formula & space group & system & method & remark & result \\
\hline
Fe$_{2}$MnTi$_{3}$ & P4/mmm, No. 123 & - & PBEsol & - & volume per atom 12.6 Å³ per atom \\
PdCuAsO & P4/nmm & +0.75% biaxial strain in the (001) plane & r2SCAN & - & unit-cell edge length a 3.947 Å; cell parameter along the c axis 8.528 Å; ρ$_{calc}$ 6.522 g/cc; mean nearest-neighbour distance 2.231 Å; minimum distance from O to its nearest neighbors 1.992 Å; longest O bond length in the first coordination shell 1.992 Å \\
TiNi6Ge6 & P6/mmm & - & HSE06 & - & DOS within ~0.4 eV of E$_{F}$ 0.173 states/eV per atom; spin polarization P close to the Fermi level -11.44 %; largest local magnetic moment (spin contribution) 0.794 Bohr magnetons \\
C$_{16}$H$_{4}$Cl$_{4}$P$_{4}$ & P-1, No. 2 & - & rVV10 & doubtful & electron band mass 1.41 mₑ \\
CuNi$_{4}$Pt$_{4}$ & I4/mmm, No. 139 & -3% biaxial strain in the (110) plane & PBEsol+DMFT & - & highest long-lived on-site d-electron moment in the paramagnetic (PM) phase 0.351 Bohr magnetons; largest unscreened (instantaneous) d-shell local moment 1.044 Bohr magnetons; quasiparticle mass enhancement 1.718 \\
AlCu$_{3}$Nb & Cmcm, No. 63 & +1.5% uniaxial strain along [001] & r2SCAN & - & DOS within ~0.2 eV of E$_{F}$ 0.430 states/eV per atom; ΔE vs. the undeformed cell 0.928 meV/atom; uniaxial stress (+ tensile, − compressive) 1.537 GPa \\
C14Cl8S2 & P21/c & - & HSE06+D3 & - & volume per atom 18.4 Å³ per atom \\
Au$_{2}$Mg$_{4}$Pd & R-3m, No. 166 & - & HSE06 & - & calculated energy band gap 0.00 eV \\
BiKSSe & Cm, No. 8 & - & r²SCANh & - & calculated energy band gap 2.06 eV \\
AgC2N3 & Pnma & -1.2% biaxial strain in the (100) plane & HSE12s & - & calculated energy band gap 4.90 eV \\
Al3ScO6 & R-3 & - & PBEsol & - & volume per atom 9.7 Å³ per atom \\
In$_{4}$Ni & I4/mmm, No. 139 & - & LDA (VWN) & - & DOS within ~0.2 eV of E$_{F}$ 0.478 states/eV per atom \\
Ag$_{3}$BGa$_{2}$O$_{12}$Zn$_{6}$ & I222, No. 23 & - & SOGGA11 & - & volume per atom 12.3 Å³ per atom \\
SSb$_{4}$Se & P-3m1, No. 164 & - & LDA & doubtful: it includes the strain energy of another functional's geometry & formation energy -0.14 eV atom⁻¹ \\
Ni$_{3}$Pt$_{4}$Ru & I4/mmm, No. 139 & - & MACE-MPA-0 (machine-learned potential) & - & Voigt–Reuss–Hill shear modulus 96.58 GPa; Young's modulus (Voigt–Reuss–Hill average) 255.6 GPa; elastic stiffness constant C$_{11}$ 338.6 GPa; elastic stiffness constant C$_{12}$ 200.4 GPa; elastic stiffness constant C$_{13}$ 195.1 GPa; elastic stiffness constant C$_{33}$ 315.1 GPa \\
AuInZr & P-43m, No. 215 & - & PET-OMAD-S (machine-learned potential) & - & bulk modulus B 95 GPa \\
O$_{12}$Sn$_{3}$SrTi$_{4}$ & Amm2, No. 38 & at 12 GPa & GW (G0W0@r²SCAN) & - & calculated direct band gap 2.357 eV \\
CaCs$_{2}$Mn$_{2}$Te$_{4}$ & C2/m, No. 12 & on the lattice of Cs2CaCd2Te4 & r2SCAN & - & calculated energy band gap 1.38 eV \\
AlCCuFe$_{2}$ & P4/mmm, No. 123 & - & PET-OMat-S (machine-learned potential) & without LO-TO splitting & top zone-centre optical mode 670 cm⁻¹ \\
RhV & Pmma, No. 51 & - & r²SCAN+SOC & - & formation energy -0.39 eV atom⁻¹ \\
RaMgSbH & P3m1 & on the lattice of RaMgAsH & HSE06 & - & calculated direct band gap 2.979 eV; harmonic mean of the directional hole effective masses 0.376 mₑ \\
MoO$_{8}$V$_{2}$ & Cmm2, No. 35 & +1.5% uniaxial strain along [100], other dimensions held & TASK & - & calculated energy band gap 1.43 eV \\
CaCoP$_{2}$Rh & I-4m2, No. 119 & at 8 GPa & PET-OMat-S (machine-learned potential) & - & volume per atom 14.2 Å³ per atom \\
Sc3Ir2Cd3 & P-62m & - & MS-B86bl & - & formation energy -0.55 eV atom⁻¹ \\